DFT results

* BaZn2N2 (I4/mmm): r2SCAN+rVV10 net magnetic moment 0.0 μB per atom
* NaLi<sub>4</sub>Mg(BO<sub>3</sub>)(CO<sub>3</sub>)<sub>2</sub> (Pm, No. 6), treated as non-magnetic: DFT-HSE06 formation energy -2.1 eV per atom
* YOs<sub>2</sub>B<sub>2</sub> (Fddd, No. 70): DFT-r2SCAN bulk modulus 211 GPa
* CeAcSc<sub>2</sub>O<sub>6</sub> (Pmc2<sub>1</sub>, No. 26): r2SCAN+U formation energy -3.9 eV per atom
* AgAu<sub>2</sub>RhO<sub>4</sub> (C2/m, No. 12): DFT-PBEsol formation energy -0.3 eV per atom
* Tc<sub>4</sub>Al<sub>11</sub> (C2/m, No. 12): DFT-r2SCAN density 5.28 g/cm³, energy above competing phases 80 meV/atom, cohesive energy 4.73 eV/atom, states at Fermi level 0.20 per eV per atom
* triberyllium diphosphide (Be<sub>3</sub>P<sub>2</sub>) (I-42d, No. 122): BEEF-vdW theoretical band gap 1.0 eV
* LiCaAgC4 (P1): HSE06 with spin-orbit coupling theoretical band gap 4.0 eV
* RhVO4 (Pnc2): DFT-r2SCAN density 6.01 g/cm³, energy above competing phases 7 meV/atom, cohesive energy 5.42 eV/atom
* SiBCP (P3m1, No. 156): DFT-PBE volume 11 Å³ per atom
* tetragonal SrCuO<sub>2</sub>: DFT-HSE06 theoretical band gap 2.2 eV [expt.: SrCuO2 (phase not stated): optical gap 1.8 eV]
* TlAg3O3 (R3m): DFT-r2SCAN density 7.88 g/cm³, energy above competing phases 112 meV/atom, cohesive energy 3.01 eV/atom, states at Fermi level 0.15 per eV per atom